| Formula | Symmetry | Case | Theory | Frequency of the lowest Γ-point optical mode (negative values denote imaginary frequencies) [cm-1] |
|---|---|---|---|---|
| Cl6Cu2InTl | R-3 | at 2 GPa | DFT-r2SCAN | 29.16 |